First-principles data

At the r2SCAN-L level, a substitutional Cl impurity at the As site (8-fold site) in WAs2 (tungsten diarsenide) (C2/m, No. 12) (1 out of 24) shows a density of states N(E) averaged over approximately E_F ± 0.4 eV of 0.411 states/eV per atom.
At the r2SCAN level, Pb substituting for Ag (next to 6 Al and 3 Y) in YAgAl (P31m) (1 in 9) shows a density of states N(E) averaged over approximately E_F ± 0.4 eV of 0.444 states/eV per atom.